hexagonal NbSi$_2$ (niobium disilicide) [P6$_2$22], O diffusing interstitially, fastest direction, in the (001) plane, at 1 bar O$_2$, assuming a dilute solution and no compound formation
functional: r2SCAN+rVV10 + harmonic transition-state theory on rescaled r2SCAN geometries and vibrations
remark: not checked against measurements; reaching this path from the most stable site may cost more; beyond the dilute limit, so only a formal value
base-10 logarithm of the permeability in atoms per meter per second at 100 °C: 16.1
base-10 logarithm of the permeability in atoms per meter per second at 400 °C: 16.5

RuO2 [P42/mnm], S migration by the interstitial mechanism, in the fastest direction, nearly isotropic, under 1 bar each of H2S and H2, as if the solution stayed dilute and no compound formed
functional: r2SCAN + harmonic transition-state theory
remark: not checked against measurements; run without spin, though r2SCAN would give the crystal moments; a lower path may have been missed
base-10 logarithm of the permeability in atoms per meter per second at 100 °C: -52.6
base-10 logarithm of the permeability in atoms per meter per second at 400 °C: -20.5
base-10 logarithm of the permeability in atoms per meter per second at 800 °C: -5.5

Re [P63/mmc], O migration by the interstitial mechanism, in the fastest direction, along [001], under 1 bar of O2, as if the solution stayed dilute and no compound formed
functional: r2SCAN+rVV10 + harmonic transition-state theory on rescaled r2SCAN geometries and vibrations
remark: the same calculation in r2SCAN missed its lab check on diffusivities; reaching this path from the most stable site may cost more
base-10 logarithm of the permeability in atoms per meter per second at 100 °C: 1.1
base-10 logarithm of the permeability in atoms per meter per second at 400 °C: 8.4
base-10 logarithm of the permeability in atoms per meter per second at 800 °C: 11.9

Ru2Al3 [I4/mmm], B migration by the interstitial mechanism, in the fastest direction, within the (001) plane, under 1 bar each of B2H6 and H2, as if the solution stayed dilute and no compound formed
functional: r2SCAN+rVV10 + harmonic transition-state theory on rescaled r2SCAN geometries and vibrations
remark: not checked against measurements
base-10 logarithm of the permeability in atoms per meter per second at 100 °C: -9.1